Computed values

Crystal  Case  Theory  Result
dissociation of adsorbed CHC(CF3)O into adsorbed CC(CF3)O and H on Ru(0001)  -  rev-vdW-DF2  TS C···H distance (bond cleavage) 1.64 angstrom; magnitude of the imaginary frequency at the transition state in the rigid-slab approximation 854 cm-1; q_Bader(ads) at the TS -1.01 e; ZPE difference between transition state and initial state -0.13 eV
dissociation of adsorbed CH2NH into adsorbed CHNH and H on Mo(321)  -  rev-vdW-DF2  TS C···H distance (bond cleavage) 1.66 angstrom; magnitude of the imaginary frequency at the transition state in the rigid-slab approximation 906 cm-1; q_Bader(ads) at the TS -1.02 e; ZPE difference between transition state and initial state -0.13 eV
CHCHCHCCCHO* + O* → CCHCHCCCHO* + OH* on Ir(211)  -  rev-vdW-DF2  TS C···H distance (bond cleavage) 1.42 angstrom; transition-state H–O distance for the bond being formed 1.18 angstrom; magnitude of the imaginary frequency at the transition state in the rigid-slab approximation 1262 cm-1; q_Bader(ads) at the TS -1.40 e; ZPE difference between transition state and initial state -0.16 eV
reaction Rh(cod)* → Rh(cyclo[CH2CH2CHCHCH2CHCHCH])* + H* on Rh(211)  cod: 1,5-cyclooctadiene  rev-vdW-DF2  TS C···H distance (bond cleavage) 1.41 angstrom; magnitude of the imaginary frequency at the transition state in the rigid-slab approximation 341 cm-1; q_Bader(ads) at the TS 0.05 e; ZPE difference between transition state and initial state -0.17 eV
CH2* + O* → CH* + OH* on Co(0001)  -  rev-vdW-DF2  TS C···H distance (bond cleavage) 1.43 angstrom; transition-state H–O distance for the bond being formed 1.31 angstrom; magnitude of the imaginary frequency at the transition state in the rigid-slab approximation 1557 cm-1; q_Bader(ads) at the TS -1.22 e; ZPE difference between transition state and initial state -0.11 eV
CH4(a) → CH3(a) + H(a) on CoSi(100)-Co/Si  -  rev-vdW-DF2  TS C···H distance (bond cleavage) 1.67 angstrom; magnitude of the imaginary frequency at the transition state in the rigid-slab approximation 688 cm-1; q_Bader(ads) at the TS -0.28 e; ZPE difference between transition state and initial state -0.10 eV
CH2OH(a) → CHOH(a) + H(a) on IrAl(110)-Al/Ir  -  rev-vdW-DF2  TS C···H distance (bond cleavage) 1.45 angstrom; magnitude of the imaginary frequency at the transition state in the rigid-slab approximation 658 cm-1; q_Bader(ads) at the TS -0.44 e; ZPE difference between transition state and initial state -0.14 eV
the reaction cyclo[CH2CH2CH2CH2CH2CH2CHCH]* → cyclo[CH2CH2CH2CHCH2CH2CHCH]* + H* on Al-terminated θ-CuAl2(001)  -  rev-vdW-DF2  TS C···H distance (bond cleavage) 1.67 angstrom; magnitude of the imaginary frequency at the transition state in the rigid-slab approximation 1095 cm-1; q_Bader(ads) at the TS -1.96 e; ZPE difference between transition state and initial state -0.20 eV
the reaction CH2NH* → CHNH* + H* on Si-terminated HfSi(210) (axes b < c < a)  -  rev-vdW-DF2  TS C···H distance (bond cleavage) 1.65 angstrom; magnitude of the imaginary frequency at the transition state in the rigid-slab approximation 955 cm-1; q_Bader(ads) at the TS -1.48 e; ZPE difference between transition state and initial state -0.16 eV
CH2NH2(a) → CHNH2(a) + H(a) on the Si-terminated (10-12) face of TaSi2  -  rev-vdW-DF2  TS C···H distance (bond cleavage) 1.58 angstrom; magnitude of the imaginary frequency at the transition state in the rigid-slab approximation 995 cm-1; q_Bader(ads) at the TS -1.04 e; ZPE difference between transition state and initial state -0.16 eV
dissociation of adsorbed CH3CH(C)NCHC into adsorbed CH3C(C)NCHC and H on Ni(111)  -  rev-vdW-DF2  TS C···H distance (bond cleavage) 1.52 angstrom; magnitude of the imaginary frequency at the transition state in the rigid-slab approximation 888 cm-1; q_Bader(ads) at the TS -0.80 e; ZPE difference between transition state and initial state -0.17 eV